Computed values

Formula  Symmetry  Case  Theory  Remark  Result
ordered W0.5Mo0.5Si2  Cmmm  neutral W-on-Mo antisite defect, 36 atoms per supercell  AM05  -  average DOS within approximately ±0.4 eV of the Fermi level 0.122 states/eV per atom
ordered NiGe0.5Si0.5  P2_1  -  PET-OMat-S (machine-learned potential)  without LO-TO splitting  highest Γ-point phonon frequency 356 cm-1
As2Br2NbV  Cm  -  PBE+D3(BJ)  -  average DOS within approximately ±0.2 eV of the Fermi level 0.735 states/eV per atom; electron spin polarization in an energy window around E_F -32.17 %; maximum local spin moment 0.735 Bohr magnetons
Sn2Ge3Se2Te3  Cm  (010) surface, 8.3 Å film  DFT (PBEsol)  -  IP 4.6 eV